With r2SCAN+rVV10, we obtain for bis(ethylcyclopentadienyl)ruthenium adsorbed on a full inhibitor layer of trimethoxy(phenyl)silane (bound by SiPh(OMe)3 + H* → SiC8H11O2* + CH4O; 2.1 per nm²), less one molecule per cell, on amorphous SiO2 with 4.1 OH per 100 Å² of surface (slab cell with a surface area of 1.45 nm²) (remark: not checked against measurements; one patch of a glass that a learned potential made; the reference layer relaxed to a lower form; the slab has a lower form) an energy of molecular adsorption, with negative values meaning bound of -0.95 eV. With rev-vdW-DF2//r2SCAN+rVV10, we obtain for H2 adsorbed on a full inhibitor layer of ethanethiol (bound by EtSH → C2H5S* + ½ H2; 6.3 per nm²) on bare Ru(0001) slab (slab cell with a surface area of 1.57 nm²) (remark: r2SCAN+rVV10 missed its lab check on layers' densities and losses) an energy of molecular adsorption, with negative values meaning bound of -0.05 eV.